| Compound | Case | Functional | Remark | E_seg at the most stable site vs. the same site type in bulk NiSi (negative if bound) [eV] |
|---|---|---|---|---|
| copper substituted for silicon at the (111) twin boundary in MnP-structured NiSi | solute coverage of 0.88 nm⁻² | RPBE | not checked against measurements; the solute's site lies off the boundary plane | 0.05 |